Ag at the fcc Cu Σ27(115)[11̄0] symmetric tilt grain boundary, substituting for Cu 1.0 Å from the boundary plane, one solute atom per 1.00 nm²
functional: DFT-r2SCAN
remark: this method missed its lab check
segregation energy from a substitutional site in bulk Cu (negative if bound): -0.27 eV